Compound & Symmetry & System & Method & Remark & Result \\
\hline
Fe3PtAl4 & P4/mmm & - & GGA-PBEsol & - & lattice parameter along the a axis 4.085 Å; c-axis lattice parameter 5.796 Å; density ρ 8.078 g/cm³; average nearest-neighbor distance 2.481 Å; average distance from Pt to its 8 nearest neighbors 2.554 Å \\
palmierite-type Sr3V2O8 & - & As_{V} center, site fraction 1/4 & r²SCAN & - & lattice parameter along the a axis 5.604 Å; c-axis lattice parameter 20.11 Å; mean distance between the dopant and its 4 nearest neighbours 1.690 Å; per-atom volume change ΔV/V0 -0.249 % \\
Li3RhH4 & Cmcm & Ir_{Rh} center, site fraction 1/8 & r²SCAN & - & lattice parameter along the a axis 3.758 Å; lattice parameter b 8.890 Å; c-axis lattice parameter 8.775 Å; mean distance between the dopant and its 4 nearest neighbours 1.668 Å; per-atom volume change ΔV/V0 0.089 % \\
Mg2Sc3Pt3 & P63/mcm & Ir substituting for Pt, 1 in 12 & r²SCAN & - & lattice parameter along the a axis 7.992 Å; c-axis lattice parameter 5.464 Å; mean distance between the dopant and its 9 nearest neighbours 2.789 Å; per-atom volume change ΔV/V0 -0.272 % \\
Y2CrAgC & P4/mmm & In_{Ag} center, site fraction 1/6 & r²SCAN & - & lattice parameter along the a axis 5.028 Å; c-axis lattice parameter 3.909 Å; mean distance between the dopant and its 22 nearest neighbours 3.659 Å; per-atom volume change ΔV/V0 0.739 % \\
Pb3O4 & Pbam & Lu_{Pb} center (site 2 of 2), site fraction 1/12 & r²SCAN & - & lattice parameter along the a axis 6.600 Å; lattice parameter b 10.15 Å; c-axis lattice parameter 3.478 Å; mean distance between the dopant and its 6 nearest neighbours 2.280 Å; per-atom volume change ΔV/V0 -2.353 % \\
Li3VOF5 & P1 & - & GGA-PBEsol & - & lattice parameter along the a axis 4.955 Å; lattice parameter b 4.958 Å; c-axis lattice parameter 5.182 Å \\
ScNi2Sb & Fm-3m & - & GGA-PBEsol & - & lattice parameter along the a axis 6.171 Å; density ρ 8.030 g/cm³; average nearest-neighbor distance 2.672 Å; min. internuclear distance 2.672 Å \\
Cu2SnTe3 & Cm & Ir_{Sn} center, site fraction 1/5 & r²SCAN & - & lattice parameter along the a axis 7.451 Å; lattice parameter b 12.82 Å; c-axis lattice parameter 4.344 Å; mean distance between the dopant and its 4 nearest neighbours 2.552 Å; per-atom volume change ΔV/V0 -2.640 % \\
chalcopyrite CuGaS2 & I-42d & I_{S} center, site fraction 1/16 & r²SCAN & - & lattice parameter along the a axis 5.372 Å; c-axis lattice parameter 10.71 Å; mean distance between the dopant and its 4 nearest neighbours 2.762 Å; per-atom volume change ΔV/V0 3.948 % \\
Ga7P4As3 & Imm2 & Al substituting for Ga (next to 3 As and 1 P), 1 in 14 & r²SCAN & - & lattice parameter along the a axis 3.920 Å; lattice parameter b 27.46 Å; c-axis lattice parameter 5.539 Å; mean distance between the dopant and its 4 nearest neighbours 2.417 Å; per-atom volume change ΔV/V0 0.080 % \\
RbSnCl3 & P21/m & - & HSE & - & lattice parameter along the a axis 5.905 Å; lattice parameter b 7.359 Å; c-axis lattice parameter 8.518 Å; density ρ 2.920 g/cm³; average nearest-neighbor distance 2.693 Å; angle between the a and c axes of the conventional cell 107.4 ° \\
CsRbTe & P4/nmm & Sb_{Te} center, site fraction 1/8 & r²SCAN & doubtful: the run may have ended in a false, metastable or unconverged electronic or spin state & lattice parameter along the a axis 6.193 Å; c-axis lattice parameter 8.823 Å; mean distance between the dopant and its 8 nearest neighbours 3.847 Å \\
paratellurite (TeO2) & - & Re_{Te} center, site fraction 1/8 & r²SCAN & - & lattice parameter along the a axis 4.916 Å; c-axis lattice parameter 7.201 Å; mean distance between the dopant and its 4 nearest neighbours 1.998 Å; per-atom volume change ΔV/V0 -3.705 % \\
Ti3O4 & I4/mmm & F_{O} center (4-fold site), site fraction 1/20 & r²SCAN & - & lattice parameter along the a axis 4.137 Å; c-axis lattice parameter 8.205 Å; mean distance between the dopant and its 4 nearest neighbours 2.226 Å; per-atom volume change ΔV/V0 1.180 % \\
BaAgBi & P-6m2 & As_{Bi} center, x_As = 12.5% & r²SCAN & - & lattice parameter along the a axis 4.891 Å; c-axis lattice parameter 4.808 Å; mean distance between the dopant and its 3 nearest neighbours 2.649 Å; per-atom volume change ΔV/V0 -2.198 % \\